[ωB97M-V//ωB97X-D3(BJ)] gas-phase dissociation TeH(OtBu)⁻ → Te(OtBu)⁻ + H (remark: not checked against measurements): fragmentation energy at 0 K = 1.50 eV
[HSE06 on r2SCAN geometries] amorphous GaZnO_x (Ga/Zn = 2/1), Ga atom (bonded to 4 O; 4.00 Å from the defect) at interstitial H (charge +1; as a hydroxyl; nearest metals Ga at 2.5 Å, Zn at 2.6 Å, Ga at 3.2 Å, Zn at 3.3 Å and Ga at 3.3 Å) (remark: such values missed their lab check; a learned potential made the glass; includes a lasting rearrangement of the glass; the sign means little, as η is near 1): ⁷¹Ga quadrupole coupling C_Q (eQV_zz/h) = -6.3 MHz